Calculated properties

GGA-PBEsol predicts that Si₅C₃Sn₂ (space group No. 44) has a calculated density of 4.221 g cm⁻³, an average nearest-neighbor distance of 2.082 Å, an a-axis lattice constant of 3.281 Å, a b-axis lattice constant of 3.681 Å, a c of 26.96 Å and an average distance d_avg from C to the 4 nearest atoms of 1.995 Å.